Calculated properties

When Ni3Pt2Fe3 [Pmmm, orthorhombic] (+3% shear strain between [100] and [010]) is calculated with DFT-PBE, the N(E) within ~0.2 eV of EF is 0.704 states/eV per atom, the spin polarisation near the Fermi level is -49.61 %, the highest spin moment of any atom is 2.936 μB, the energy difference ΔE with respect to the unstrained lattice is 4.509 meV/atom and the σ_shear is 3.788 GPa.

We ran DFT-PBEsol on a sheet of TiSe2 and found that its N(E) within ~0.2 eV of EF is 0.309 states/eV per atom and its mean in-plane stiffness (2D Young's modulus) is 61.25 N/m.

We ran DFT-PBE on AgLu [Pm-3m, cubic] and found that its N(E) within ~0.2 eV of EF is 0.551 states/eV per atom, its average vF is 6.173 10⁵ m/s, its modulus of rigidity (Hill average) is 31.34 GPa, its Hill-averaged Young's modulus is 82.36 GPa, its C11 is 103.6 GPa and its C12 is 58.87 GPa.

When Co2Ir [P-3m1, trigonal] (+0.8% biaxial strain in the (0001) plane) is calculated with DFT (LDA), the N(E) within ~0.2 eV of EF is 1.020 states/eV per atom, the spin polarisation near the Fermi level is -15.01 % and the highest spin moment of any atom is 1.584 μB.